{"compound": "amorphous Al59Sc34Hf7 oxide", "method": "r2SCAN+rVV10", "remark": "a learned potential made the glass; this method failed its lab check; its conductivities tend to be low", "thermal conductivity at 100 K from Allen-Feldman theory [W/m-K]": 0.507, "thermal conductivity at 150 K from Allen-Feldman theory [W/m-K]": 0.789, "thermal conductivity at 200 K from Allen-Feldman theory [W/m-K]": 1.00, "thermal conductivity at 250 K from Allen-Feldman theory [W/m-K]": 1.16, "thermal conductivity at 400 K from Allen-Feldman theory [W/m-K]": 1.41, "thermal conductivity at 500 K from Allen-Feldman theory [W/m-K]": 1.49}
{"compound": "melt-quenched amorphous Al0.6La0.4O0.69N0.54", "method": "r2SCAN+rVV10", "remark": "a learned potential made the glass; this method failed its lab check; its conductivities tend to be low", "thermal conductivity at 100 K from Allen-Feldman theory [W/m-K]": 0.356, "thermal conductivity at 150 K from Allen-Feldman theory [W/m-K]": 0.521, "thermal conductivity at 200 K from Allen-Feldman theory [W/m-K]": 0.645, "thermal conductivity at 250 K from Allen-Feldman theory [W/m-K]": 0.734, "thermal conductivity at 400 K from Allen-Feldman theory [W/m-K]": 0.878, "thermal conductivity at 500 K from Allen-Feldman theory [W/m-K]": 0.923}
{"compound": "melt-quenched amorphous In8Se61S31 (at.%)", "method": "r2SCAN+rVV10", "remark": "a learned potential made the glass; this method failed its lab check; its conductivities tend to be low", "thermal conductivity at 100 K from Allen-Feldman theory [W/m-K]": 0.122, "thermal conductivity at 150 K from Allen-Feldman theory [W/m-K]": 0.128, "thermal conductivity at 200 K from Allen-Feldman theory [W/m-K]": 0.130, "thermal conductivity at 250 K from Allen-Feldman theory [W/m-K]": 0.131, "thermal conductivity at 400 K from Allen-Feldman theory [W/m-K]": 0.132, "thermal conductivity at 500 K from Allen-Feldman theory [W/m-K]": 0.132}
{"compound": "amorphous C40H38Si22 at 1.772 g/cm³", "method": "r2SCAN+rVV10", "remark": "a learned potential made the glass; this method failed its lab check; its conductivities tend to be low", "thermal conductivity at 100 K from Allen-Feldman theory [W/m-K]": 0.264, "thermal conductivity at 150 K from Allen-Feldman theory [W/m-K]": 0.388, "thermal conductivity at 200 K from Allen-Feldman theory [W/m-K]": 0.477, "thermal conductivity at 250 K from Allen-Feldman theory [W/m-K]": 0.542, "thermal conductivity at 400 K from Allen-Feldman theory [W/m-K]": 0.652, "thermal conductivity at 500 K from Allen-Feldman theory [W/m-K]": 0.688}
{"compound": "melt-quenched amorphous Ge17Sb51Te6Se26 (at.%)", "method": "r2SCAN+rVV10", "remark": "a learned potential made the glass; this method failed its lab check; its conductivities tend to be low", "thermal conductivity at 600 K from Allen-Feldman theory [W/m-K]": 0.172}
{"compound": "melt-quenched amorphous Hf0.36Al0.35Zr0.29O0.95N0.58", "method": "r2SCAN+rVV10", "remark": "a learned potential made the glass; this method failed its lab check; its conductivities tend to be low", "thermal conductivity at 100 K from Allen-Feldman theory [W/m-K]": 0.394, "thermal conductivity at 150 K from Allen-Feldman theory [W/m-K]": 0.561, "thermal conductivity at 200 K from Allen-Feldman theory [W/m-K]": 0.691, "thermal conductivity at 250 K from Allen-Feldman theory [W/m-K]": 0.788, "thermal conductivity at 400 K from Allen-Feldman theory [W/m-K]": 0.951, "thermal conductivity at 500 K from Allen-Feldman theory [W/m-K]": 1.00}
{"compound": "melt-quenched amorphous HfO2–Lu2O3 (66.7 mol% HfO2, 33.3 mol% Lu2O3)", "method": "r2SCAN+rVV10", "remark": "a learned potential made the glass; this method failed its lab check; its conductivities tend to be low", "thermal conductivity at 600 K from Allen-Feldman theory [W/m-K]": 0.864}
{"compound": "amorphous Si51Sr30Al19 oxynitride with 19% N", "method": "r2SCAN+rVV10", "remark": "a learned potential made the glass; this method failed its lab check; its conductivities tend to be low", "thermal conductivity at 100 K from Allen-Feldman theory [W/m-K]": 0.378, "thermal conductivity at 150 K from Allen-Feldman theory [W/m-K]": 0.515, "thermal conductivity at 200 K from Allen-Feldman theory [W/m-K]": 0.611, "thermal conductivity at 250 K from Allen-Feldman theory [W/m-K]": 0.680, "thermal conductivity at 400 K from Allen-Feldman theory [W/m-K]": 0.800, "thermal conductivity at 500 K from Allen-Feldman theory [W/m-K]": 0.842}